CaY4Zn5 (space group P4/mmm); r²SCAN; mean Bader basin volume (Ca): 15.4 Å³; mean Bader basin volume (Y): 17.6 Å³; mean Bader basin volume (Zn): 28.8 Å³